DFT results

crystal  theory  remark  reaction energy for separately adsorbed reactants and products [eV]
reaction Ir(cyclo[CH2CH2CHCHCH2CHCHCH])(Cp)* → Ir(Cp)* + cyclo[CH2CH2CHCHCH2CHCHCH]* on Ir(100)  r2SCAN+rVV10//rev-vdW-DF2  this method puts whole depositions too far uphill; an adsorbate's ring lies on the surface, and has nearly left its metal  -0.67